We ran transition-state theory on r2SCAN+rVV10 on the reaction Hf(NO3)4 → Hf(NO3)3* + NO3* at a full inhibitor layer of (dimethylamino)trimethylsilane (bound by SiMe3(NMe2) + H* → SiC3H9* + C2H7N; 2.5 per nm²) on amorphous HfO2 surface bearing 6.7 OH groups per nm² (1.19 nm² surface unit cell, gas-phase pressure of 10 Pa) (remark: not checked against measurements; from a constrained structure, not a true saddle; one patch of a glass that a learned potential made; the top may be a constrained point on the way into the layer; the top of the way in, as none of the reaction's own was located; with estimated vibrations) and found that its Arrhenius Ea of the reaction from the adsorbed state at 250 °C is 0.50 eV, its log10(A / s⁻¹) for the reaction from the adsorbed state at 250 °C is 10.1, its log10 of the forward rate constant from the adsorbed state (s⁻¹) at 250 °C is 5.3, its base-10 logarithm of the reverse rate coefficient in s⁻¹ at 250 °C is 3.6 and its log₁₀ of the forward reaction rate per surface site (s⁻¹) at 250 °C, back reaction ignored is -2.9.

We ran rev-vdW-DF2//r2SCAN+rVV10 on tricarbonyl(1,3-cyclohexadiene)ruthenium adsorbed on a full inhibitor layer of trimethoxy(propyl)silane (bound by Si(nPr)(OMe)3 → SiC5H13O2* + CH3O*; 1.7 per nm²) on pristine TiN(100) (lateral cell area: 1.78 nm²) (remark: not checked against measurements) and found that its molecular E_ads, negative for exothermic adsorption is -0.44 eV.

We ran transition-state theory on ωB97M-V//r2SCAN+rVV10 on H2 adsorbed on a full inhibitor layer of butanoic acid (bound by nPrCOOH + OH* → C4H7O2* + H2O; 3.4 per nm²) on amorphous SiO2 surface bearing 4.1 OH groups per nm² (lateral cell area: 1.45 nm²) (remark: r2SCAN+rVV10 missed its lab check on layers' densities and losses; one patch of a glass that a learned potential made; the slab has a lower form) and found that its molecular desorption activation energy from the local Arrhenius slope at 250 °C is 0.04 eV, its log10 of the rate constant for non-dissociative desorption in s⁻¹ at 150 °C is 12.3, its log10 of the rate constant for non-dissociative desorption in s⁻¹ at 250 °C is 12.4, its log10 of the rate constant for non-dissociative desorption in s⁻¹ at 350 °C is 12.5 and its log10 of the rate constant for non-dissociative desorption in s⁻¹ at 450 °C is 12.5.